First-principles data

MoReTe4 (No. 8) (uniaxial [010] strain of -1.5%, laterally clamped) was studied in PBE+D3(BJ), where its ⟨d_NN⟩ equals 2.688 angstrom, its min. Re–1NN distance equals 2.654 angstrom and its longest center-to-vertex distance in the Re coordination polyhedron equals 3.338 angstrom.
Within DFT (PBEsol), PbCdTe2 (R-3m) (+1% biaxial strain in the (11-20) plane, other dimensions held) is found to have a ⟨d_NN⟩ of 3.071 angstrom, a min. Te–1NN distance of 3.022 angstrom and a longest center-to-vertex distance in the Te coordination polyhedron of 3.226 angstrom.
Zr2TiN3 (P-3m1) (-1.5% biaxial strain in the (0001) plane, other dimensions held) was studied in DFT (PBEsol), where its ⟨d_NN⟩ equals 2.185 angstrom, its min. Ti–1NN distance equals 2.134 angstrom and its longest center-to-vertex distance in the Ti coordination polyhedron equals 2.134 angstrom.
Within DFT-LDA, HfN4Nb2V (No. 10) (+1.6% biaxial (100) strain at constant perpendicular cell length) is found to have a ⟨d_NN⟩ of 2.159 angstrom, a min. Hf–1NN distance of 2.178 angstrom and a longest center-to-vertex distance in the Hf coordination polyhedron of 2.183 angstrom.
Within DFT (PBE), Mg3O4Zn (No. 221) (sheared by +2.4% between the [001] and [110] axes) is found to have a ⟨d_NN⟩ of 2.136 angstrom, a min. Mg–1NN distance of 2.136 angstrom and a longest center-to-vertex distance in the Mg coordination polyhedron of 2.136 angstrom.
A sheet of C (-1% uniaxial strain in its plane, at right angles to a shortest lattice vector) was studied in DFT (PBEsol) (remark: doubtful: the k-mesh, or the interpolation on it, may be too coarse), where its ⟨d_NN⟩ equals 1.408 angstrom, its min. C–1NN distance equals 1.408 angstrom, its longest center-to-vertex distance in the C coordination polyhedron equals 1.419 angstrom and its resulting in-plane strain in the transverse direction equals 0.259 %.
GeMgO3 (No. 148) (at the lattice parameters of MgSnO3) was studied in DFT (PBE), where its ⟨d_NN⟩ equals 2.021 angstrom and its mean distance between the germanium site and the 6 closest atoms equals 2.009 angstrom.
AsCa2F (No. 166) (at the lattice parameters of Ca2PF) was studied in DFT (PBE), where its ⟨d_NN⟩ equals 2.776 angstrom and its mean distance between the arsenic site and the 6 closest atoms equals 2.811 angstrom.
GaAl2N3 (P-3m1) (+3.6% biaxial strain in the (10-10) plane, other dimensions held) was studied in DFT (PBEsol), where its ⟨d_NN⟩ equals 2.067 angstrom, its min. Ga–1NN distance equals 2.121 angstrom and its longest center-to-vertex distance in the Ga coordination polyhedron equals 2.151 angstrom.
Within PBE+D3(BJ), InTe (No. 160) (at the lattice parameters of InSe) is found to have a ⟨d_NN⟩ of 2.726 angstrom and a mean distance between the tellurium site and the 3 closest atoms of 2.771 angstrom.
Within DFT (PBEsol), BaC2CdO6 (No. 166) (at the lattice parameters of BaMgC2O6) is found to have a ⟨d_NN⟩ of 1.526 angstrom and a mean distance between the cadmium site and the 6 closest atoms of 2.168 angstrom.
B2CoFe (No. 38) (uniaxial [100] strain of +2%, laterally clamped) was studied in DFT (PBE), where its ⟨d_NN⟩ equals 1.979 angstrom, its min. B–1NN distance equals 1.858 angstrom and its longest center-to-vertex distance in the B coordination polyhedron equals 1.858 angstrom.